Calculated properties

Compound  Symmetry  System  Method  Proportion of lattice thermal conductivity due to interband phonon tunnelling at 300 K (Boltzmann transport, machine-learned interatomic potential) [%]  Four-phonon scattering fraction for heat-carrying phonons at 300 K (BTE, MLIP) [%]  MFP below which phonons contribute 50% of κ$_{lat}$ at 300 K (ML potential, BTE) [nm]  κ$_{ph}$(300 K) along a from Boltzmann transport with a machine-learned force field [W/(m·K)]  κ$_{lat}$ along the b axis at 300 K from the phonon Boltzmann equation with a machine-learned potential [W/(m·K)]  c-axis lattice thermal conductivity at 300 K from the Boltzmann transport equation with a machine-learned potential [W/(m·K)]  observed
Mg$_4$W$_3$Mo$_3$O$_{16}$  P3m1  temperature: 300  Boltzmann equation in PET-MAD, on a structure that the potential relaxed and DFT didn't  1.78  2.5  81.0  17.83  17.83  6.95  -
LaIrO$_3$  Cmcm  temperature: 300  Boltzmann equation in PET-MAD, on a structure that the potential relaxed and DFT didn't  1.23  6.1  40.5  23.09  11.34  15.45  -
CdPtO$_3$  Cmcm  temperature: 300  Boltzmann equation in PET-MAD, on a structure that the potential relaxed and DFT didn't  1.33  9.1  20.0  25.70  4.90  13.14  -
CaSb$_2$O$_6$  P$\bar{3}$1m  temperature: 300  Boltzmann equation in PET-MAD, on a structure that the potential relaxed and DFT didn't  1.96  5.3  56.3  18.31  18.31  6.58  -
Ba$_5$V$_3$O$_{12}$I  P6$_3$/m  temperature: 300  Boltzmann equation in PET-MAD, on a structure that the potential relaxed and DFT didn't  42.93  13.7  9.5  0.64  0.64  1.10  -
TiAgIn  F-43m  temperature: 300  Boltzmann equation in PET-MAD, on a structure that the potential relaxed and DFT didn't  2.00  15.0  74.7  6.08  6.08  6.08  -
La$_3$AsO$_3$  C2/m  temperature: 300  Boltzmann equation in PET-MAD, on a structure that the potential relaxed and DFT didn't  5.70  5.5  25.2  3.14  6.13  2.42  -
VF$_2$  P2/m  temperature: 300  Boltzmann equation in PET-OMat, on a structure that the potential relaxed and DFT didn't  4.00  9.0  24.4  6.70  21.82  6.96  -
Cu$_2$GaAlSe$_4$  P$\bar{4}$m2  temperature: 300  Boltzmann equation in PET-MAD, on a structure that the potential relaxed and DFT didn't  1.93  14.3  104.1  7.03  7.03  5.53  -
PbTeO3  P41  temperature: 300  Boltzmann equation in PET-MAD, on a structure that the potential relaxed and DFT didn't  46.63  18.8  4.1  0.65  0.65  0.66  -
Y$_3$Mg$_4$In$_7$Sn$_4$N$_{18}$  P3  temperature: 300, grain: 50  Boltzmann equation in PET-MAD, on a structure that the potential relaxed and DFT didn't  1.00  3.0  180.7  16.88  16.88  17.09  -
Al$_2$O$_3$  C2/m  temperature: 300  Boltzmann equation in PET-MAD, on a structure that the potential relaxed and DFT didn't  1.22  3.3  43.6  25.64  45.55  36.64  Al2O3 (corundum, R-3c): thermal conductivity 0.3 W/(cm K) (in the basal plane, 298 K); Al2O3 (α (sapphire), R-3c): thermal conductivity 35 W/(m K) (single crystal, along c)